Crystal & Symmetry & System & Functional & Density of states N(E) averaged over approximately E$_F$ ± 0.4 eV [states/eV per atom] \\
\hline
Ti10Al3Sb3 & P-62m & neutral Sb-on-Al antisite, 32-atom cell & v2-sregTM & 0.858 \\